Within DFT (PBEsol), Zn_4 on Si(100)-(2×1) fully terminated by H at one H per dimer atom (lowest form found, unreacted with the surface) (remark: the same calculation in r2SCAN+rVV10 missed its lab check) is found to have an Eb = [n E_adatom/slab − E_cluster/slab − (n − 1) E_slab]/n of 0.22 eV, a detachment energy of one atom to an isolated adatom of 0.28 eV, a per-atom energy with the bulk metal as zero of 1.00 eV, an energy released per atom on forming the adsorbed cluster from free gas-phase atoms (positive if exothermic) of 0.58 eV and an E_2 + E_2 − EN (adsorbed clusters, N the total number of atoms) of 0.38 eV. titanium cluster (n = 2) on a bare TaN(100) substrate in the distorted cubic phase (lowest form found, unreacted with the surface) was studied in RPBE (remark: the same calculation in r2SCAN+rVV10 missed its lab check; the intact adatom is only metastable; rests on an intact structure that is metastable against reacting with the surface; a soft, vacancy-free slab, unlike the real crystal), where its Eb = [n E_adatom/slab − E_cluster/slab − (n − 1) E_slab]/n equals 0.16 eV and its detachment energy of one atom to an isolated adatom equals 0.33 eV. a 4-atom zinc nucleus on the surface of monolayer WS2 (lowest form found, unreacted with the surface) was studied in HSE06+D3(BJ)//r2SCAN+rVV10 (remark: the same calculation in r2SCAN+rVV10 missed its lab check), where its Eb = [n E_adatom/slab − E_cluster/slab − (n − 1) E_slab]/n equals 0.07 eV, its energy released per atom on forming the adsorbed cluster from free gas-phase atoms (positive if exothermic) equals 0.46 eV and its E_2 + E_2 − EN (adsorbed clusters, N the total number of atoms) equals 0.47 eV. Within r2SCAN+rVV10, a 3-atom Sb cluster on bare RuO2(110) (lowest form found, unreacted with the surface) (remark: this method missed its lab check; the slab's magnetism may be an artefact) is found to have an Eb = [n E_adatom/slab − E_cluster/slab − (n − 1) E_slab]/n of 0.38 eV, a detachment energy of one atom to an isolated adatom of 0.40 eV and an energy released per atom on forming the adsorbed cluster from free gas-phase atoms (positive if exothermic) of 3.27 eV.